Computed values

| Compound | Space group | Theory | ΔH_mix relative to BaAgNiF6 (C2) and BaCuNiF6 (C2) [meV per atom] |
|---|---|---|---|
| Ba2CuAgNi2F12 | C2 | DFT-PBEsol | 3.283 |